First-principles data

Task: estimate the r2SCAN+rVV10 result for KMgF3(100)/InN(10-10).
Answer: interface separation energy 0.829 J/m^2, minimum distance across the interface d_min 2.22 angstrom and interface dipole Δ -0.698 eV

Task: estimate the r2SCAN+rVV10 result for Mo(110)/AlN(11-20) (remark: this method failed a lab check: work of separation).
Answer: interface separation energy 2.52 J/m^2